crystal & symmetry & system & method & result \\
\hline
Lu$_3$AlO$_6$ & Cmc2$_1$, #36 & +1.2% equibiaxial strain in (100) & HSE06 & cell length a 8.631 Å; cell length b 11.00 Å; c lattice constant 5.349 Å; calculated density 8.470 g/cm3; avg. NN distance r$_{NN}$ 1.977 Å; minimum first-shell distance around Lu 2.164 Å \\
Hf$_2$N$_2$Se & P6$_3$/mmc, #194 & +0.8% equibiaxial strain in (0001) & r2SCAN & cell length a 3.636 Å; c lattice constant 13.08 Å; calculated density 10.29 g/cm3; avg. NN distance r$_{NN}$ 2.290 Å; minimum first-shell distance around Hf 2.139 Å; maximum first-shell bond length around hafnium 2.142 Å \\